DFT results

According to GGA-PBEsol, Fe5CoTe6 (R-3) (remark: doubtful) has an energy of mixing ΔE_mix (reference states: CoTe and FeTe, both in space group P63/mmc) of 4.445 meV/atom, an isotropic Poisson ratio (VRH) of 0.262, an aggregate compressional wave velocity VP of 4.524 km/s, a polycrystalline transverse sound velocity of 2.569 km/s and a Debye temperature ΘD from the average sound velocity of 329.7 K.